Computed values

Within r2SCAN+rVV10, Nd₂CuTe₄ (P2₁) is found to have a formation energy from the elements of -1.3 eV/atom. When InS (Pnnm) is measured, the formation enthalpy is -133.9 kJ/mol (298 K). Within optB86b-vdW, InS (P6₃/mmc) is found to have a formation energy from the elements of -0.5 eV/atom. Ta4Nb3W (P4/mmm) was studied in r2SCAN meta-GGA, where its formation energy from the elements equals 0.0 eV/atom. Heusler Au₂ZrIn (Fm3̄m) was studied in r2SCAN meta-GGA, where its formation energy from the elements equals -0.5 eV/atom. LaGaBiSb (C222₁) was studied in r2SCAN+rVV10, where its formation energy from the elements equals -0.8 eV/atom. Ca₂Nd₂NiMnO₈ (P2₁) was studied in r2SCAN meta-GGA, where its formation energy from the elements equals -2.9 eV/atom. Within rev-vdW-DF2, ZnSbBr (Cmcm) is found to have a formation energy from the elements of -0.4 eV/atom. Within HSEsol, CsNdO₂ (P6₃/mmc) is found to have a formation energy from the elements of -2.6 eV/atom. Within r2SCAN meta-GGA, Ru₂Be₂Al (I4/mmm) is found to have a formation energy from the elements of -0.3 eV/atom. Cr₈Ru (I4/mmm) was studied in r2SCAN+rVV10, where its formation energy from the elements equals 0.1 eV/atom. Within HSE06 hybrid DFT, Ca₂TaMoO₆ (P2₁/c) is found to have a formation energy from the elements of -2.8 eV/atom. β′-Ni₂TiAl was studied in r2SCAN meta-GGA, where its formation energy from the elements equals -0.6 eV/atom. Within r2SCAN+rVV10, AgSn3Se4 (Cmmm) is found to have a formation energy from the elements of -0.4 eV/atom. Within HSE06+D3, SbAsSe₃ (Pnma) is found to have a formation energy from the elements of -0.2 eV/atom. Within r2SCAN meta-GGA, MnGe₂Se₄ (Cc) is found to have a formation energy from the elements of -0.4 eV/atom. Lu2ZrO5 (C2/c) was studied in r2SCAN meta-GGA, where its formation energy from the elements equals -3.8 eV/atom. Dy₃U₂Ru₄ (I4/mmm) was studied in r2SCAN meta-GGA, where its formation energy from the elements equals -0.4 eV/atom. Gd3YTa12O36 (Cm) was studied in r2SCAN meta-GGA, where its formation energy from the elements equals -3.3 eV/atom. Zr₆NiGa₂ (P6̄2m) was studied in r2SCAN meta-GGA, where its formation energy from the elements equals -0.4 eV/atom. Within r2SCAN+rVV10, Ge₃SiTe₄ (Pmn2₁) is found to have a formation energy from the elements of 0.0 eV/atom. Within DFT (PBEsol), ScPt₂In₂ (P3̄m1) is found to have a formation energy from the elements of -0.8 eV/atom. In experiments on Mn(NO3)2 (orthorhombic), the formation enthalpy is -576.3 kJ/mol. Within r2SCAN+U, Mn(NO₃)₂ (Pa3̄) is found to have a formation energy from the elements of -0.8 eV/atom. Within r2SCAN meta-GGA, Mg₂IrGa (Fm3̄m) is found to have a formation energy from the elements of -0.3 eV/atom. Within r2SCAN meta-GGA, V (Pm3̄n) is found to have a formation energy from the elements of 0.0 eV/atom.